| Formula | Case | Theory | Remark | Result |
|---|---|---|---|---|
| amorphous SiO2 with 4.1 OH per nm² | reaction O-H* + Ru(acac)2(CO)2 → O-Ru(acac)(CO)2* + Hacac (Ru(acac)2(CO)2 = bis(acetylacetonato)dicarbonylruthenium) at a full inhibitor layer of acetic acid (bound by AcOH + OH* → C2H3O2* + H2O; 3.4 per nm²), 1.45 nm² cell, gas at 10 Pa | transition-state theory on optB88-vdW//r2SCAN+rVV10 | not checked against measurements; crowded by its periodic images; from a constrained structure, not a true saddle; one patch of a glass that a learned potential made; other bonds change too; the slab has a lower form; with estimated vibrations | log10 of the net rate per site in s⁻¹, ignoring competing reactions (150 °C) -15.5; log10 of the net rate per site in s⁻¹, ignoring competing reactions (250 °C) -12.6; log10 of the net rate per site in s⁻¹, ignoring competing reactions (350 °C) -11.3 |
| bare Ru(0001) | reaction [C2H3O2]* + Hf(NMe2)4 → NMe2* + [C2H3O2]Hf(NMe2)3* (Hf(NMe2)4 = tetrakis(dimethylamido)hafnium) at a full inhibitor layer of acetic acid (bound by AcOH → C2H3O2* + ½ H2; 7.6 per nm²), less one molecule per cell,, 1.57 nm² cell | optB88-vdW//r2SCAN+rVV10 | not checked against measurements | transition-state energy (relative to the separated reactants) 1.48 eV; activation barrier (from the adsorbed state) 2.27 eV |
| amorphous InGaZnO$_4$ (a-InGaZnO$_4$) | Zn atom (neighbours O at 1.87, 1.90, 1.96 and 2.32 Å; nearest metal Ga at 3.08 Å; 3.24 Å from the defect) at an O vacancy holding one H (charge 0; as H on metal; the missing O was bonded to 1 In, 1 Ga and 1 Zn; nearest metals Ga at 1.8 Å, Zn at 2.1 Å, In at 2.5 Å, Zn at 2.7 Å and Zn at 3.2 Å) | HSE06 on r2SCAN geometries | not checked against measurements; a learned potential made the glass; it may ionize in a larger cell; the isotropic part lacks core polarization; this form is never the stable one in HSE06 | isotropic ⁶⁷Zn hyperfine coupling 26.8 MHz; principal ⁶⁷Zn hyperfine value (smallest in size) 25.6 MHz; principal ⁶⁷Zn hyperfine value (middle in size) 26.1 MHz; principal ⁶⁷Zn hyperfine value (largest in size) 28.7 MHz |
| Pca2_1 HfO$_2$ (011) slab in vacuum (8 cation layers) | polar c axis, 37 Å² surface cell with 2 H$_2$O adsorbed per face and 1 H⁺ moved from the P+ face to the P− face | r2SCAN+rVV10 | not checked against measurements | polar displacement in the film's middle as a share of the bulk's (along the bulk's direction) 105 %; polar displacement of the cations relative to the anions in the film's middle (in-plane magnitude) 0.205 Å; polar displacement of the cations relative to the anions in the film's middle (toward the positive face) 0.222 Å |